1. ZnO2 (Pa-3), (001) surface, 9.8 Å film: HSE12 ionization potential 6.5 eV
2. Ge5Si7 (Pm), Sb substituting for Ge (site 1 of 5), 1 in 10: DFT-r2SCAN theoretical widest band gap in the vicinity of the Fermi level 0.590 eV, theoretical energy separation between the highest filled and lowest empty states 0.000 eV
3. NiHg$_{2}$TeO$_{6}$ (R-3), neutral point defect Va$_{\mathrm{O}}$, 40-atom simulation cell: DFT-r2SCAN (remark: not the ground state) average outward movement of the atoms coordinating the defect site 0.008 Å, largest displacement of a host atom 0.242 Å
4. Ga$_{3}$NPAs (P3m1), neutral point defect Va$_{\mathrm{As}}$ (site 1 of 2), 36-atom cell, chemical potentials of the pure elements: r2SCAN+D3(BJ) defect formation enthalpy ΔH$_{f}$ 2.3 eV
5. Ni$_{5}$Mo (P-62m): DFT-r2SCAN unit-cell edge length a 4.363 Å, c-axis length 4.067 Å
6. RhTa (Pmma): SevenNet-0 (machine-learned potential) frequency of the lowest Γ-point optical mode (negative values denote imaginary frequencies) 28.93 cm^-1
7. Bi$_{2}$In$_{2}$Ba$_{2}$P (010) surface (C2/m), 6.5 Å thick layer: DFT-r2SCAN D(E) averaged from about 0.2 eV below to about 0.2 eV above E$_{F}$ 0.232 states/eV per atom
8. Sc$_{2}$SbSe (001) surface (Pmmn), 6.9 Å thick layer: PET-MAD-S 1.6 (machine-learned potential) specific surface energy 1.1 J/m^2
9. KGeH3 (Pm), Sb substituting for Ge, 1 in 6: DFT-HSE06 energy of substitution 1.9 eV
10. IrTiGe (P-6m2), neutral point defect C$_{\mathrm{i}}$, 36-atom simulation cell: r2SCAN+SOC D(E) averaged from about 0.4 eV below to about 0.4 eV above E$_{F}$ 0.539 states/eV per atom
11. AlInMg$_{6}$ (P4/mmm), point defect Ag$_{\mathrm{Mg}}$ (next to 2 Al, 2 In and 8 Mg), with 8.33% silver: DFT-PBEsol D(E) averaged from about 0.4 eV below to about 0.4 eV above E$_{F}$ 0.429 states/eV per atom
12. Ga$_{2}$Na$_{2}$GeSe$_{6}$ (Fdd2), point defect In$_{\mathrm{Ge}}$, 1 in every 4 substituted: DFT-r2SCAN energy of substitution 0.3 eV
13. SrPtIn (Pnma): DFT-r2SCAN unit-cell edge length a 7.598 Å, b lattice parameter 4.575 Å, c-axis length 8.488 Å, volumetric mass density 8.950 g cm⁻³, average nearest-neighbour interatomic distance 2.944 Å, shortest interatomic contact 2.834 Å
14. Ru$_{2}$YLaSi$_{2}$ (P4mm): MGGAC D(E) averaged from about 0.4 eV below to about 0.4 eV above E$_{F}$ 0.589 states/eV per atom
15. AlWTa$_{2}$ (P4/mmm), point defect Ge$_{\mathrm{Al}}$, 1 in every 8 substituted: r2SCAN+SOC energy of substitution 0.2 eV
16. Ga$_{4}$Pt$_{13}$Y$_{6}$ (Im-3m), point defect Zn$_{\mathrm{Pt}}$ (next to 6 Y), 1 in every 26 substituted: DFT-r2SCAN unit-cell edge length a 9.507 Å, average distance from the dopant site to its 6 nearest neighbors 2.914 Å, ΔV$_{atom}$/V$_{atom}$ 0.304 %
17. Pd2Ni2SnGe (P-1): BEEF-vdW (remark: doubtful: it includes the strain energy of another functional's geometry) mixing energy relative to PdNiSn and PdNiGe in the P21/m structure 33.23 meV atom⁻¹
18. RhCa$_{2}$N$_{2}$ (I4/mmm): DFT-PBEsol (remark: without LO-TO splitting) highest phonon wavenumber at q = 0 (without LO–TO splitting) 746 cm^-1
19. MoSc$_{3}$O$_{6}$ (R-3), point defect La$_{\mathrm{Sc}}$, 1 in every 12 substituted: DFT-r2SCAN net magnetic moment of the simulation cell (spin only) 12 μB, largest atomic spin magnetic moment 1.868 μB
20. SnMnS$_{4}$ (P2/m), two-dimensional crystal, 2L: r2SCAN+rVV10 electron affinity (EA) 6.4 eV
21. LaOAt, point defect Se$_{\mathrm{O}}$ in a sheet, 1 in every 8 substituted: TASK ionization potential 6.2 eV
22. Cd2ZnTe3 (P1), V substituting for Zn (site 2 of 2), 1 in 4: DFT-PBEsol (remark: doubtful: the moment doesn't fit the electron count, so bands are partly filled on this k-mesh) net magnetic moment of the simulation cell (spin only) 2.894 μB, largest atomic spin magnetic moment 2.457 μB
23. Hf2ZrTiTe8 (C2/m), sheet, 1 layer: HSE06+D3(BJ) D(E) averaged from about 0.2 eV below to about 0.2 eV above E$_{F}$ 0.191 states/eV per atom
24. titanite-type CaGe$_{2}$O$_{5}$ (C2/c), point defect Au$_{\mathrm{Ge}}$ (4-fold site), 1 in every 8 substituted: DFT-r2SCAN (remark: doubtful) theoretical widest band gap in the vicinity of the Fermi level 1.232 eV